First-principles data

r²SCAN+rVV10 gives a 4-layer stack of MoS2 in AbA BcB AbA BcB stacking (sites lettered from the bottom, anions in capitals) (remark: not checked against measurements) an atom-averaged electrostatic potential of layer 2 minus that of layer 1 (counting from the bottom) of -45.6 mV, a 2D electron density gained by layer 2 from layer 1 beneath it of 1.68 ×10¹² cm⁻², an atom-averaged electrostatic potential of layer 3 minus that of layer 2 (counting from the bottom) of 54.1 mV, a 2D electron density gained by layer 3 from layer 2 beneath it of -1.80 ×10¹² cm⁻², an atom-averaged electrostatic potential of layer 4 minus that of layer 3 (counting from the bottom) of -61.5 mV and a 2D electron density gained by layer 4 from layer 3 beneath it of 1.80 ×10¹² cm⁻². HSE06 on r²SCAN+rVV10 geometries gives a 5-layer stack of WSe2 in AbA BcB AbA BcB CaC stacking (stacking notation starts at the bottom, capitals mark anions) (remark: not checked against measurements) an atom-averaged electrostatic potential of layer 2 minus that of layer 1 (counting from the bottom) of -36.0 mV, an atom-averaged electrostatic potential of layer 3 minus that of layer 2 (counting from the bottom) of 44.0 mV, an atom-averaged electrostatic potential of layer 4 minus that of layer 3 (counting from the bottom) of -45.3 mV and an atom-averaged electrostatic potential of layer 5 minus that of layer 4 (counting from the bottom) of -52.1 mV. optB86b-vdW predicts that a 5-layer stack of BN in Ab Bc Ab Bc Cb stacking (sites lettered from the bottom, anions in capitals) (remark: not checked against measurements) has an atom-averaged electrostatic potential of layer 2 minus that of layer 1 (counting from the bottom) of 157.0 mV, an atom-averaged electrostatic potential of layer 3 minus that of layer 2 (counting from the bottom) of -133.2 mV, an atom-averaged electrostatic potential of layer 4 minus that of layer 3 (counting from the bottom) of 137.3 mV and an atom-averaged electrostatic potential of layer 5 minus that of layer 4 (counting from the bottom) of -19.2 mV. DFT (LDA) gives a 4-layer stack of InSe in AbbA CaaC AbbA BaaB stacking (stacking notation starts at the bottom, capitals mark anions) (remark: not checked against measurements) an atom-averaged electrostatic potential of layer 2 minus that of layer 1 (counting from the bottom) of 37.0 mV, an atom-averaged electrostatic potential of layer 3 minus that of layer 2 (counting from the bottom) of -19.6 mV and an atom-averaged electrostatic potential of layer 4 minus that of layer 3 (counting from the bottom) of -19.3 mV. DFT (LDA) gives a 5-layer stack of WS2 in AbA BcB CaC BcB AbA stacking (stacking notation starts at the bottom, capitals mark anions) (remark: not checked against measurements) an atom-averaged electrostatic potential of layer 2 minus that of layer 1 (counting from the bottom) of -66.8 mV, an atom-averaged electrostatic potential of layer 3 minus that of layer 2 (counting from the bottom) of -77.4 mV, an atom-averaged electrostatic potential of layer 4 minus that of layer 3 (counting from the bottom) of 77.4 mV and an atom-averaged electrostatic potential of layer 5 minus that of layer 4 (counting from the bottom) of 66.8 mV.